Computed values

Mn2SnS4 (Cmmm, no. 65), N substitutional on S (N_S) (5-fold site), 1 in 16 | DFT-PBEsol | density of states within about 0.4 eV of the Fermi level 0.313 states/eV per atom | net spin moment of the cell 0.006 μB | largest spin moment on one atom 4.042 μB
MnCo2Al (Fm-3m), Bi substituting for Mn, 1 in 8 | DFT-r2SCAN | density of states within about 0.4 eV of the Fermi level 0.674 states/eV per atom | spin polarisation near the Fermi level 18.43 % | net spin moment of the cell 31.74 μB | largest spin moment on one atom 3.094 μB
Mg3YRhNi7 (Cm), Ca substituting for Mg (next to 1 Mg, 9 Ni, 3 Rh and 3 Y), 1 in 9 | r2SCAN+SOC | density of states within about 0.4 eV of the Fermi level 0.885 states/eV per atom
MgSc4RuGa2 (R-3m, no. 166) | DFT-r2SCAN | density of states within about 0.4 eV of the Fermi level 0.425 states/eV per atom
ordered Ag7Sn0.5Ge0.5 (Amm2, no. 38), neutral O in an interstitial position (O_i), 32-atom cell | vdW-DF2 | density of states within about 0.4 eV of the Fermi level 0.287 states/eV per atom
Pt2Cu3Zn3 (Pmmm, no. 47), neutral Zn vacancy (V_Zn) (site 2 of 3), 32-atom cell | TM | density of states within about 0.4 eV of the Fermi level 0.276 states/eV per atom
La3Zn8In3 (C2/m, no. 12), Pb substitutional on In (Pb_In) (8-fold site), 1 in 6 | BEEF-vdW | density of states within about 0.4 eV of the Fermi level 0.548 states/eV per atom
Sc2Ir2O7 (Fd-3m, no. 227), vanadium substitutional on Ir, 1 in 8 | r2SCAN+rVV10 | density of states within about 0.4 eV of the Fermi level 0.335 states/eV per atom | spin polarisation near the Fermi level -34.50 % | net spin moment of the cell 4.039 μB | largest spin moment on one atom 0.593 μB
MnSn2 (manganese distannide) (I4/mcm, no. 140), Y substitutional on Sn (Y_Sn), 1 in 16 | mBEEF | density of states within about 0.4 eV of the Fermi level 0.616 states/eV per atom | spin polarisation near the Fermi level -32.80 % | net spin moment of the cell 27.95 μB | largest spin moment on one atom 3.757 μB
MgRh3Zn2O8 (R-3m, no. 166), neutral Rh vacancy (V_Rh), 28-atom cell | DFT-r2SCAN | density of states within about 0.4 eV of the Fermi level 0.524 states/eV per atom
AgNiTe2 (R-3m, no. 166), Pb substitutional on Ag (Pb_Ag), 1 in 7 | DFT (LDA) | density of states within about 0.4 eV of the Fermi level 0.602 states/eV per atom
MgIr2In (Fm-3m, no. 225) | DFT-HSE06 | density of states within about 0.4 eV of the Fermi level 0.242 states/eV per atom